{"formula": "hafnium selenide HfSe3", "sg": "Pbcn", "xc": "rev-vdW-DF2", "net magnetic moment μ [μB/atom]": 0.00}
{"formula": "yttrium platinum arsenide YPt5As", "sg": "P4/mmm", "xc": "r²SCAN", "crystal density [g/cc]": 15.89, "energy relative to competing phases [meV per atom]": -21, "cohesive energy (E_coh) [eV atom⁻¹]": 5.83, "electronic DOS g(EF) [per eV per atom]": 0.25}
{"formula": "Bi15NdSbOSe10", "sg": "Pm", "xc": "r2SCAN+rVV10", "crystal density [g/cc]": 8.16, "energy relative to competing phases [meV per atom]": 67, "electronic DOS g(EF) [per eV per atom]": 0.16}
{"formula": "yttrium bismuth iridium oxide Y3Bi12IrO24", "sg": "R-3", "xc": "r²SCAN", "formation energy per atom [eV atom⁻¹]": -1.64}
{"formula": "thallium niobium oxide TlNbO3", "sg": "P4mm", "xc": "GGA-PBEsol", "formation energy per atom [eV atom⁻¹]": -2.11}
{"formula": "Al2Cu2Te3Se", "sg": "C2", "xc": "r2SCAN+rVV10", "net magnetic moment μ [μB/atom]": 0.00}
{"formula": "Sc2Zr5GeS14", "sg": "P-1", "xc": "r²SCAN", "shear modulus μ [GPa]": 25, "Young's modulus of elasticity [GPa]": 62}
{"formula": "Sc2Co3Al9", "sg": "C2/c", "case": "(31-1) surface, no spin", "xc": "r²SCAN", "vacuum work function [eV]": 3.48}
{"formula": "cesium aluminum sulfide CsAlS4", "sg": "P4/ncc", "xc": "r2SCAN+rVV10", "net magnetic moment μ [μB/atom]": 0.00}
{"formula": "barium tungsten sulfide BaWS4", "sg": "Pnma", "xc": "HSE", "calculated band gap [eV]": 2.30}
{"formula": "cesium magnesium sulfide Cs2MgS3", "sg": "C2/m", "xc": "r2SCAN+rVV10", "elongation of the Wulff shape": 1.52, "flatness of the Wulff polyhedron": 1.18, "percentage of total facet area from the dominant form in the equilibrium morphology [%]": 23, "area-weighted mean surface energy from the Wulff construction [J m-2]": 0.31, "formation energy of a 5-nanometer particle [eV atom⁻¹]": -1.228, "degree of sphericity of the equilibrium crystal habit": 0.90}
{"formula": "sodium zirconium nitride NaZr2N3", "sg": "C2/m", "xc": "r²SCAN", "bulk modulus [GPa]": 175}